DFT results

[r²SCAN+rVV10] TiGe (#62), (210) facet: specific surface energy = 1.36 J/m2
[r2SCAN] cubic Mn7CdO12, (321) facet (remark: perhaps lowered by a distortion): specific surface energy = 1.27 J/m2
[r²SCAN+rVV10] La2MgAl3 (R-3m), (01-15) surface: specific surface energy = 1.28 J/m2
[r2SCAN] Ni4Mn (#87), (110) facet: specific surface energy = 2.38 J/m2
[r2SCAN] AuCu18Sr17P18 (#5), (310) facet: specific surface energy = 0.95 J/m2
[r2SCAN] Mn5O8 (#12), (31-1) facet: specific surface energy = 0.96 J/m2
[r²SCAN+rVV10] In32P31N (#215), (311) facet: specific surface energy = 1.04 J/m2
[r2SCAN] ZrAl2Si (I-4m2), (101) surface: specific surface energy = 1.38 J/m2
[r2SCAN] ordered W0.25Mo0.75 (#225), (211) facet: specific surface energy = 3.27 J/m2
[r²SCAN+rVV10] Cs3S2H (#14), (001) facet: specific surface energy = 0.28 J/m2
[r2SCAN] Sn3Ru2La3 (#12), (100) facet: specific surface energy = 0.64 J/m2
[r2SCAN] Al2Cr3TiC2 (#156), (10-10) facet: specific surface energy = 1.95 J/m2
[r2SCAN] Ni4FeGd (#65), (110) facet: specific surface energy = 1.98 J/m2
[r2SCAN] TaSi15B8P8 (#5), (110) facet: specific surface energy = 1.61 J/m2
[r2SCAN] TaZr3N2 (#63), (021) facet: specific surface energy = 2.42 J/m2
[r2SCAN] AuPN2 (I-42d), (111) surface (remark: may be polar): specific surface energy = 0.75 J/m2